Simulation summary

Compound, Space group, System, Theory, Volume [Å^3/atom]
Ag2HgSnS3Se, Cm, "ε_[010] = -1%, uniaxial", BEEF-vdW, 27
ordered Mg0.5Cd0.5SiS3, R3, -, MACE-MPA-0 (machine-learned potential), 19